Simulation summary

natisite-type Li2TiSiO5 by r²SCAN+rVV10 -> magnetic moment 0.0 μB/atom
CsNi2As2 (space group C2/m) by r²SCAN+rVV10 -> magnetic moment 0.0 μB/atom